DFT (PBEsol) gives the neutral Hf vacancy in ordered Hf0.5Zr0.5O2 (#88) (24-atom simulation cell, with respect to the elemental phases) a formation energy of 16.64 eV.
DFT-LDA gives a neutral native Sb interstitial in InGa2AsSb2 (#156) (24-atom simulation cell, with respect to the elemental phases) (remark: doubtful: it includes the strain energy of another functional's geometry) a formation energy of 2.87 eV.
DFT (PBE) predicts that the neutral Te vacancy in a sheet of InGaSeTe (36-atom simulation cell, with respect to the elemental phases) (remark: doubtful: it includes the strain energy of another functional's geometry) has a formation energy of 0.41 eV.
DFT (PBEsol) predicts that neutral antisite Zr on the Hf sublattice (site 2 of 2) in Hf2ZrTiSi8 (#6) (24-atom simulation cell, with respect to the elemental phases) (remark: doubtful: it includes the strain energy of another functional's geometry) has a formation energy of -0.08 eV.
r²SCAN+D3(BJ) gives neutral antisite Te on the Zn sublattice (site 2 of 2) in ordered Mg0.5Zn0.5Te (#160) (32-atom simulation cell, with respect to the elemental phases) (remark: doubtful: it includes the strain energy of another functional's geometry) a formation energy of 2.61 eV.
DFT (PBEsol) predicts that the neutral Li interstitial in tungsten trisulphide (WS3) (#74) (S-rich limit, 32-atom supercell) has a formation energy of -1.84 eV.
PET-OMat-S (machine-learned potential) predicts that the neutral H interstitial in Co2NiSi6 (#164) (36-atom simulation cell, with respect to the elemental phases) has a formation energy of 0.97 eV.
WC predicts that the neutral Cu interstitial in PbSn2SSe2 (#164) (24-atom simulation cell, with respect to the elemental phases) (remark: doubtful: it includes the strain energy of another functional's geometry) has a formation energy of 1.30 eV.
SevenNet-l3i5 (machine-learned potential) gives neutral antisite Si on the As sublattice in chalcopyrite magnesium silicon arsenide (32-atom simulation cell, with respect to the elemental phases) a formation energy of 1.49 eV.
SCAN gives the neutral Sn vacancy (next to 1 Si and 3 Sn) in ordered Si0.5Sn0.5 (#160) (Si-rich limit, 32-atom supercell) (remark: doubtful: it includes the strain energy of another functional's geometry) a formation energy of 1.94 eV.
PBE+D3 predicts that a neutral native Sn interstitial in CdZn3Sn2O8 (#44) (28-atom simulation cell, with respect to the elemental phases) (remark: doubtful: it includes the strain energy of another functional's geometry) has a formation energy of 4.38 eV.
SevenNet-l3i5 (machine-learned potential) gives a neutral Si vacancy (next to 1 Co and 3 Ni) in CoNi4Si10 (Immm) (30-atom cell, from the pure elements) a formation energy of 0.75 eV.
MACE-MPA-0 (machine-learned potential) gives the neutral Hf vacancy (site 2 of 2) in ordered Hf0.75Zr0.25O2 (#121) (24-atom simulation cell, with respect to the elemental phases) a formation energy of 16.06 eV.
PET-OMat-S+D3(BJ) (machine-learned potential) gives the neutral H interstitial in GeSi2N4 (#74) (28-atom simulation cell, with respect to the elemental phases) a formation energy of 1.38 eV.
PBE+SOC predicts that the neutral I vacancy in Hg2AsI (#160) (28-atom simulation cell, with respect to the elemental phases) (remark: doubtful: it includes the strain energy of another functional's geometry) has a formation energy of 1.88 eV.
DFT (PBE) gives neutral antisite As on the In sublattice in CuPt-ordered In0.5Ga0.5As (28-atom simulation cell, with respect to the elemental phases) (remark: doubtful: it includes the strain energy of another functional's geometry) a formation energy of 1.28 eV.
PET-OMat-S (machine-learned potential) gives a neutral native S interstitial in BaNa2S2 (#164) (30-atom simulation cell, with respect to the elemental phases) a formation energy of 0.64 eV.
SevenNet-l3i5 (machine-learned potential) gives the neutral Fe vacancy in L12 Pd3Fe (Fe-rich limit, 32-atom supercell) a formation energy of 1.58 eV.
SevenNet-0 (machine-learned potential) predicts that the neutral Ba vacancy in Ba2ZrSnO6 (#123) (30-atom simulation cell, with respect to the elemental phases) has a formation energy of 8.01 eV.
SevenNet-0 (machine-learned potential) gives a neutral native Nb interstitial in Y2TaNbO8 (#5) (24-atom simulation cell, with respect to the elemental phases) a formation energy of 3.84 eV.
DFT-LDA predicts that the neutral S vacancy (site 1 of 2) in Pt3S2Se4 (#156) (36-atom simulation cell, with respect to the elemental phases) (remark: doubtful: it includes the strain energy of another functional's geometry) has a formation energy of 2.09 eV.
r²SCAN+rVV10 gives a neutral He interstitial in Rh (Fm-3m) (27-atom cell, from the pure elements) a formation energy of 5.20 eV.
MACE-MPA-0 (machine-learned potential) predicts that the neutral Zr vacancy (site 2 of 2) in Zr3Ag (#221) (Zr-rich limit, 32-atom supercell) has a formation energy of 1.49 eV.
rev-vdW-DF2 predicts that the neutral Te vacancy (site 1 of 3) in WMoSeTe3 (#156) (24-atom simulation cell, with respect to the elemental phases) has a formation energy of 2.53 eV.
PET-OMAD-S (machine-learned potential) gives the neutral Si vacancy in ordered Si0.5Ge0.25Sn0.25 (#115) (referenced to the elemental phases, 32 atoms per supercell, biaxial ε∥ = +2% in (001)) a formation energy of 1.78 eV.
DFT (PBE) gives the neutral In vacancy (site 1 of 2) in bixbyite indium(III) oxide (#206) (In-rich limit, 40-atom supercell) a formation energy of 8.55 eV.
DFT-LDA gives neutral antisite Cu on the Si sublattice (next to 3 Cu and 6 Sc) in ScCuSi (#157) (27-atom simulation cell, with respect to the elemental phases) (remark: doubtful: it includes the strain energy of another functional's geometry) a formation energy of 2.04 eV.
DFT (PBEsol) predicts that the neutral O vacancy (next to 3 Ga and 1 In) in InCuGa2O4 (#187) (32-atom simulation cell, with respect to the elemental phases) has a formation energy of 4.46 eV.
DFT (PBEsol) predicts that the neutral O interstitial in aluminium phosphide (AlP) (#44) (biaxially strained by -1% in the (110) plane, supercell of 32 atoms, aluminum-rich) (remark: doubtful) has a formation energy of -1.81 eV.
DFT-LDA gives the neutral Cu interstitial in Ga2AlN3 (#8) (36-atom simulation cell, with respect to the elemental phases) (remark: doubtful: it includes the strain energy of another functional's geometry) a formation energy of 5.80 eV.
DFT (PBE) gives a neutral native Si interstitial in Co4NiSi10 (#2) (30-atom simulation cell, with respect to the elemental phases) a formation energy of 2.52 eV.
DFT (PBE) gives neutral antisite Si on the Pt sublattice (next to 6 Si and 4 Ti) in TiPtSi2 (#6) (32-atom simulation cell, with respect to the elemental phases) (remark: doubtful: it includes the strain energy of another functional's geometry) a formation energy of 2.03 eV.